{"formula": "SnCdP2 chalcopyrite", "case": "absolute temperature 300 K", "xc": "r2SCAN+rVV10", "κ_L along a [W/m·K]": 17, "LTC along the b-axis [W/m·K]": 17, "phonon thermal conductivity parallel to c [W/m·K]": 17, "measured": "thermal conductivity 14 W/(m K) (chalcopyrite, 300 K)"}
{"formula": "Al2Cu2TeSe3", "sg": "C2, monoclinic", "case": "absolute temperature 600 K", "xc": "DFT-r2SCAN", "κ_ph [W/m·K]": 2.6, "isotopically pure lattice thermal conductivity [W/m·K]": 2.6, "phonon thermal conductivity κ_ph in grains of size 100 nm [W/m·K]": 1.5, "phonon thermal diffusivity [mm²/s]": 1.4, "C_V per unit volume [MJ/(m³ K)]": 1.77, "heat-capacity-weighted mean anharmonic linewidth relative to frequency (%)": 4.6}
{"formula": "ScTeO3F", "sg": "Pnna, orthorhombic", "case": "absolute temperature 600 K", "xc": "DFT-r2SCAN", "κ_ph [W/m·K]": 1.7, "isotopically pure lattice thermal conductivity [W/m·K]": 1.7, "phonon thermal conductivity κ_ph in grains of size 100 nm [W/m·K]": 1.6, "phonon thermal diffusivity [mm²/s]": 0.64, "C_V per unit volume [MJ/(m³ K)]": 2.61, "heat-capacity-weighted mean anharmonic linewidth relative to frequency (%)": 6.3}
{"formula": "kagome SnFe", "sg": "P6/mmm, hexagonal", "case": "absolute temperature 600 K", "xc": "DFT-r2SCAN", "remark": "metallic, and in good metals electrons carry most of the heat; by PBEsol, their part is 24 W/(m K) at 300 K; the lattice part leaves out scattering by electrons, so may be too high", "κ_ph [W/m·K]": 2.8, "isotopically pure lattice thermal conductivity [W/m·K]": 2.9, "phonon thermal conductivity κ_ph in grains of size 100 nm [W/m·K]": 2.3, "phonon thermal diffusivity [mm²/s]": 1.3, "C_V per unit volume [MJ/(m³ K)]": 2.22, "heat-capacity-weighted mean anharmonic linewidth relative to frequency (%)": 3.4}
{"formula": "CrFeMgO4", "sg": "P4_122, tetragonal", "case": "absolute temperature 600 K", "xc": "r2SCAN+U", "κ_ph [W/m·K]": 12, "isotopically pure lattice thermal conductivity [W/m·K]": 12, "phonon thermal conductivity κ_ph in grains of size 100 nm [W/m·K]": 6.6, "phonon thermal diffusivity [mm²/s]": 3.3, "C_V per unit volume [MJ/(m³ K)]": 3.60, "heat-capacity-weighted mean anharmonic linewidth relative to frequency (%)": 2.3}
{"formula": "LiCrBr4", "sg": "P2/m", "case": "at 300 K", "xc": "r2SCAN+U+rVV10", "κ_ph [W/m·K]": 2.8, "isotopically pure lattice thermal conductivity [W/m·K]": 2.8, "phonon thermal conductivity κ_ph in grains of size 100 nm [W/m·K]": 2.2, "phonon thermal diffusivity [mm²/s]": 1.7, "C_V per unit volume [MJ/(m³ K)]": 1.60, "heat-capacity-weighted mean anharmonic linewidth relative to frequency (%)": 4.5}
{"formula": "PbFCl-type BaHBr", "case": "absolute temperature 600 K", "xc": "r2SCAN+rVV10", "κ_L along a [W/m·K]": 1.7, "LTC along the b-axis [W/m·K]": 1.7, "phonon thermal conductivity parallel to c [W/m·K]": 1.1}
{"formula": "VMn2O6", "sg": "P4_2/mnm, tetragonal", "case": "absolute temperature 600 K", "xc": "r2SCAN+U", "κ_L along a [W/m·K]": 9.7, "LTC along the b-axis [W/m·K]": 9.7, "phonon thermal conductivity parallel to c [W/m·K]": 17}
{"formula": "InGeO3", "sg": "P-31m, trigonal", "case": "absolute temperature 300 K", "xc": "DFT-r2SCAN", "κ_L along a [W/m·K]": 23, "LTC along the b-axis [W/m·K]": 23, "phonon thermal conductivity parallel to c [W/m·K]": 17}
{"formula": "hocartite (SnFeAg2S4)", "case": "absolute temperature 300 K", "xc": "DFT-r2SCAN", "κ_ph [W/m·K]": 1.4, "isotopically pure lattice thermal conductivity [W/m·K]": 1.4, "phonon thermal conductivity κ_ph in grains of size 100 nm [W/m·K]": 0.99, "phonon thermal diffusivity [mm²/s]": 0.83, "C_V per unit volume [MJ/(m³ K)]": 1.68, "heat-capacity-weighted mean anharmonic linewidth relative to frequency (%)": 3.9}
{"formula": "Zn2MnS3", "sg": "Cc", "case": "at 300 K", "xc": "DFT-r2SCAN", "κ_L along a [W/m·K]": 23, "LTC along the b-axis [W/m·K]": 21, "phonon thermal conductivity parallel to c [W/m·K]": 22}
{"formula": "Ba4MnSn3O12", "sg": "Im-3m", "case": "at 600 K", "xc": "r2SCAN+U", "κ_ph [W/m·K]": 3.2, "isotopically pure lattice thermal conductivity [W/m·K]": 3.3, "phonon thermal conductivity κ_ph in grains of size 100 nm [W/m·K]": 2.7, "phonon thermal diffusivity [mm²/s]": 1.1, "C_V per unit volume [MJ/(m³ K)]": 2.90, "heat-capacity-weighted mean anharmonic linewidth relative to frequency (%)": 5.0}
{"formula": "IrY2O6", "sg": "P2_1/c, monoclinic", "case": "absolute temperature 600 K", "xc": "DFT-r2SCAN", "κ_L along a [W/m·K]": 2.1, "LTC along the b-axis [W/m·K]": 2.5, "phonon thermal conductivity parallel to c [W/m·K]": 1.5}
{"formula": "In5CuSe8", "sg": "F-43m, cubic", "case": "absolute temperature 300 K", "xc": "r2SCAN+rVV10", "κ_ph [W/m·K]": 2.6, "isotopically pure lattice thermal conductivity [W/m·K]": 2.6, "phonon thermal conductivity κ_ph in grains of size 100 nm [W/m·K]": 1.4, "phonon thermal diffusivity [mm²/s]": 1.6, "C_V per unit volume [MJ/(m³ K)]": 1.59, "heat-capacity-weighted mean anharmonic linewidth relative to frequency (%)": 3.9}
{"formula": "CdCl2-type NiCl2", "sg": "R-3m, rhombohedral", "case": "absolute temperature 600 K", "xc": "r2SCAN+U+rVV10", "κ_ph [W/m·K]": 4.9, "isotopically pure lattice thermal conductivity [W/m·K]": 5.0, "phonon thermal conductivity κ_ph in grains of size 100 nm [W/m·K]": 4.2, "phonon thermal diffusivity [mm²/s]": 2.4, "C_V per unit volume [MJ/(m³ K)]": 2.04, "heat-capacity-weighted mean anharmonic linewidth relative to frequency (%)": 3.1}
{"formula": "IrLiNa2O4", "sg": "P2/m, monoclinic", "case": "absolute temperature 300 K", "xc": "DFT-r2SCAN", "κ_L along a [W/m·K]": 3.9, "LTC along the b-axis [W/m·K]": 14, "phonon thermal conductivity parallel to c [W/m·K]": 4.5}
{"formula": "MgBa2C6O6N6", "sg": "R-3, rhombohedral", "case": "absolute temperature 600 K", "xc": "DFT-r2SCAN", "κ_ph [W/m·K]": 2.0, "isotopically pure lattice thermal conductivity [W/m·K]": 2.0, "phonon thermal conductivity κ_ph in grains of size 100 nm [W/m·K]": 1.7, "phonon thermal diffusivity [mm²/s]": 0.70, "C_V per unit volume [MJ/(m³ K)]": 2.84, "heat-capacity-weighted mean anharmonic linewidth relative to frequency (%)": 3.9}
{"formula": "BiGeTe3", "sg": "P-31m, trigonal", "case": "absolute temperature 600 K", "xc": "r2SCAN+rVV10", "κ_ph [W/m·K]": 0.97, "isotopically pure lattice thermal conductivity [W/m·K]": 0.97, "phonon thermal conductivity κ_ph in grains of size 100 nm [W/m·K]": 0.75, "phonon thermal diffusivity [mm²/s]": 0.80, "C_V per unit volume [MJ/(m³ K)]": 1.21, "heat-capacity-weighted mean anharmonic linewidth relative to frequency (%)": 3.9}
{"formula": "B1 NaCl", "case": "absolute temperature 300 K", "xc": "DFT-r2SCAN", "κ_ph [W/m·K]": 6.3, "isotopically pure lattice thermal conductivity [W/m·K]": 6.4, "phonon thermal conductivity κ_ph in grains of size 100 nm [W/m·K]": 4.9, "phonon thermal diffusivity [mm²/s]": 3.5, "C_V per unit volume [MJ/(m³ K)]": 1.80, "heat-capacity-weighted mean anharmonic linewidth relative to frequency (%)": 3.4, "measured": "thermal conductivity 6.49 W/(m K) (cubic, single crystal, 298 K)"}
{"formula": "CuCe3GeS7", "sg": "P6_3, hexagonal", "case": "absolute temperature 600 K", "xc": "DFT-r2SCAN", "κ_ph [W/m·K]": 1.2, "isotopically pure lattice thermal conductivity [W/m·K]": 1.2, "phonon thermal conductivity κ_ph in grains of size 100 nm [W/m·K]": 0.93, "phonon thermal diffusivity [mm²/s]": 0.66, "C_V per unit volume [MJ/(m³ K)]": 1.81, "heat-capacity-weighted mean anharmonic linewidth relative to frequency (%)": 4.2}
{"formula": "AlScZnO4", "sg": "Imma, orthorhombic", "case": "absolute temperature 600 K", "xc": "DFT-r2SCAN", "κ_L along a [W/m·K]": 7.0, "LTC along the b-axis [W/m·K]": 7.1, "phonon thermal conductivity parallel to c [W/m·K]": 6.9}
{"formula": "ZrSc3O6", "sg": "P2_1/m, monoclinic", "case": "absolute temperature 600 K", "xc": "DFT-r2SCAN", "remark": "metallic, and in good metals electrons carry most of the heat; the lattice part leaves out scattering by electrons, so may be too high", "κ_ph [W/m·K]": 4.7, "isotopically pure lattice thermal conductivity [W/m·K]": 4.7, "phonon thermal conductivity κ_ph in grains of size 100 nm [W/m·K]": 4.0, "phonon thermal diffusivity [mm²/s]": 1.3, "C_V per unit volume [MJ/(m³ K)]": 3.49, "heat-capacity-weighted mean anharmonic linewidth relative to frequency (%)": 2.7}
{"formula": "Hf7CeO16", "sg": "P-1, triclinic", "case": "absolute temperature 300 K", "xc": "DFT-r2SCAN", "κ_ph [W/m·K]": 5.0, "isotopically pure lattice thermal conductivity [W/m·K]": 5.0, "phonon thermal conductivity κ_ph in grains of size 100 nm [W/m·K]": 3.8, "phonon thermal diffusivity [mm²/s]": 1.9, "C_V per unit volume [MJ/(m³ K)]": 2.67, "heat-capacity-weighted mean anharmonic linewidth relative to frequency (%)": 1.9}
{"formula": "CdBr2", "sg": "R-3m, rhombohedral", "case": "absolute temperature 300 K", "xc": "r2SCAN+rVV10", "κ_ph [W/m·K]": 1.8, "isotopically pure lattice thermal conductivity [W/m·K]": 1.8, "phonon thermal conductivity κ_ph in grains of size 100 nm [W/m·K]": 1.4, "phonon thermal diffusivity [mm²/s]": 1.2, "C_V per unit volume [MJ/(m³ K)]": 1.41, "heat-capacity-weighted mean anharmonic linewidth relative to frequency (%)": 4.4}